First-principles data

Ru₅CoAl₆ (No. 123), neutral missing Ru atom (V_Ru) (site 1 of 3), 24-site supercell by r²SCAN -> average outward displacement of the defect's nearest neighbors -0.014 Å, maximum host-atom displacement 0.027 Å
RuNbO₄ (No. 113) by r²SCAN -> lattice constant a 4.789 Å, cell parameter along the c axis 5.791 Å
PuAl4 (Imma), (100) surface, 4.4 Å film by PBEsol (remark: not the ground state) -> DOS near E_F (about ±0.2 eV) 1.700 states/eV per atom, spin polarisation of the electronic states near the Fermi level 65.80 %, largest single-site spin moment (m_max) 5.074 μ_B
L21 VCo₂Ga (110) surface, 6.0-Å-thick slab by PBEsol -> mean nearest-neighbour distance 2.378 Å, distance between the top and bottom atomic planes of the slab 4.445 Å, shortest interatomic distance d_min 2.331 Å
IrPt₂ (101̄0) surface (No. 164), 21.5-Å-thick slab by HSE06 -> DOS near E_F (about ±0.2 eV) 0.988 states/eV per atom
Sr₄Mg₃Al (110) surface (No. 123), 8.6-Å-thick slab by PBEsol -> work function φ 2.9 eV
wurtzite-stannite Cu2ZnGeS4 (Pmn21), Ir substituting for Ge, 1 in 4 by r²SCAN -> lattice constant a 7.499 Å, unit-cell edge length b 6.428 Å, cell parameter along the c axis 6.141 Å, avg. dopant–NN distance (4 neighbors) 2.266 Å, relative variation of the volume per atom -0.158 %
Ti₂Rh₆B (111) surface (No. 225), 18.0-Å-thick slab by r²SCAN -> mean nearest-neighbour distance 2.171 Å, distance between the top and bottom atomic planes of the slab 15.79 Å, shortest interatomic distance d_min 2.002 Å
CaGa₂O₄ (No. 227), neutral H at an interstitial site (Hᵢ), pure-element reservoirs, 28-atom supercell by PBEsol (remark: doubtful: the cells may differ in a second way, such as a distortion that only some of them made, so their differences needn't come from the stated change) -> defect formation enthalpy ΔH_f 1.7 eV
Pb3TeO4I2 (C2) by r²SCAN-L -> calculated widest gap in the density of states around E_F 1.974 eV, calculated E_gap (HOMO-LUMO) 1.974 eV
Y3Cu2Zn4, (001) film, about 8 Å thick (on the ordered crystal's own axes), with La for the outermost Y by HSE06 -> calculated electronic band gap 0.0 eV
MnP-type NiGe (110) surface, 4.3-Å-thick slab by BEEF-vdW -> work function φ 4.9 eV
CoSb2O3Br2 (P-1), sheet, 1 layer by LDA+U (remark: not the ground state) -> total magnetic moment per atom 0.4 μ_B/atom
Fe3C-type Pt₃Si (100) surface, 13.8-Å-thick slab by r²SCAN -> surface energy 1.7 J m⁻²
Cd₄SnS₃Te₂ (No. 160) by PBEsol -> wavenumber of the lowest-lying optical phonon at the Brillouin zone centre (negative if imaginary) 36.60 cm⁻¹
ScTi₄In₅ (110) surface (No. 123), 8.5-Å-thick slab by HSE06 (remark: doubtful) -> spin polarisation of the electronic states near the Fermi level 0.03 %, largest single-site spin moment (m_max) 1.199 μ_B
ordered Mg₀.₅Zn₀.₅Ni₂ (No. 216), neutral Ni-on-Zn antisite defect (Ni_Zn), 24-site supercell by r²SCAN -> average outward displacement of the defect's nearest neighbors -0.014 Å, maximum host-atom displacement 0.056 Å
ZrBr₂I₂ (No. 2), Zr-site Ta (Ta_Zr), 1-in-6 replacement by LDA -> total spin moment per cell 1 μ_B, largest single-site spin moment (m_max) 0.595 μ_B
BaZn2AlGe (I4mm), neutral Ge vacancy, 25-atom cell, from the pure elements by PBEsol (remark: doubtful) -> defect formation enthalpy ΔH_f 2.0 eV
ScZr₄Cu (110) surface (No. 123), 4.5-Å-thick slab by r²SCAN -> surface energy 1.5 J m⁻²
LiSbS (010) surface (No. 11), 10.9-Å-thick slab by PBEsol -> work function φ 4.3 eV
Sr₄NiS₆ (No. 167) by PBEsol -> hole effective mass m_h* harmonically averaged over directions 0.665 mₑ
Ti₇GaN₂ (No. 225), N-site P (P_N), 1-in-8 replacement by SevenNet-0 (machine-learned potential) -> ΔE_sub 3.5 eV
Sr2SiO4 (Fddd), (001) surface, 12.9 Å film by PBEsol+D3(BJ) (remark: doubtful: it includes the strain energy of another functional's geometry) -> surface energy 1.1 J m⁻²
Sc₂Co₃Si (No. 194) by HSEsol -> DOS near E_F (about ±0.4 eV) 0.396 states/eV per atom
Ga3BN2As2 (Cm), neutral As interstitial, 32-atom cell by HSE06 -> DOS near E_F (about ±0.4 eV) 0.093 states/eV per atom
Mn₂CoAl (No. 216) by PBEsol+DMFT -> largest screened d-shell local moment in the paramagnetic phase 3.158 μ_B, largest instantaneous d-shell magnetic moment 3.415 μ_B
AgLaCdF₆ (No. 174) by vdW-DF2 -> calculated electronic band gap 2.4 eV
Nb4Pt5Ge5 (P1), neutral Nb vacancy, 28-atom cell, from the pure elements by SevenNet-0 (machine-learned potential) -> defect formation enthalpy ΔH_f 1.2 eV
CrTiCN (No. 2) by PBEsol -> lattice constant a 2.938 Å, unit-cell edge length b 5.016 Å, cell parameter along the c axis 5.160 Å
ScZnRhO₄ (No. 74), neutral Zn-on-Sc antisite defect (Zn_Sc), 28-site supercell by SOGGA -> calculated widest gap in the density of states around E_F 0.660 eV, calculated E_gap (HOMO-LUMO) 0.000 eV
MgNiAu₆ (No. 123), neutral Mg-on-Au antisite defect (Mg_Au) (site 1 of 2), pure-element reservoirs, 32-atom supercell by PBEsol -> defect formation enthalpy ΔH_f -1.0 eV